First-principles data

LaCl2F in C2/c was studied in HSE06, where its calculated band gap E_g equals 6.50 eV. Within r²SCAN+rVV10, Y6InSe3 in P21/m is found to have an electron occupation of the 4p subshell per selenium atom of 4.5 and a centre of gravity of the occupied Se 4p states with respect to the Fermi energy of -4.86 eV. Ta4WGeB2 in I4/mcm, #140 was studied in r²SCAN, where its unscreened plasma energy of the conduction electrons equals 3.41 eV, its smallest eigenvalue of the unscreened plasma frequency tensor equals 3.36 eV, its lowest plasmon frequency equals 22.74 eV, its total solar absorptance of an opaque surface equals 45 %, its VLT (10 nm film) equals 23 % and its width of the photon-energy range with hyperbolic dispersion equals 0.00 eV. Within r²SCAN, Pt9Zn2Sn in P4/mmm, #123 is found to have an imaginary dielectric function ε_2 (interband only) at 0.5 eV of 64, an imaginary dielectric function ε_2 (interband only) at 0.75 eV of 32, an imaginary dielectric function ε_2 (interband only) at 1 eV of 28, an imaginary dielectric function ε_2 (interband only) at 1.25 eV of 25, an imaginary dielectric function ε_2 (interband only) at 1.5 eV of 29 and an imaginary dielectric function ε_2 (interband only) at 2 eV of 40. BaCuAsS4 in I-4 was studied in r²SCAN+rVV10, where its elastic shear modulus equals 12.9 GPa, its Young's modulus E equals 34.3 GPa, its Poisson's ratio equals 0.33, its density ρ equals 3.64 g/cm3, its inverse volume compressibility equals 32.1 GPa and its universal anisotropy index A^U equals 0.93. Nb2NiS6 in C2/m, #12 was studied in r²SCAN+rVV10, where its elastic stiffness C46 equals -3.7 GPa. Within r²SCAN+U, BaLa2Cr2TiO9 in Cmmm, #65 is found to have an E_hull of 19 meV/atom and a density ρ of 6.54 g/cm3. ErNiO3 perovskite in P2_1/c, #14 was studied in r²SCAN+U, where its average Er Bader charge equals 2.22 e, its average Ni Bader charge equals 1.43 e and its average O Bader charge equals -1.21 e.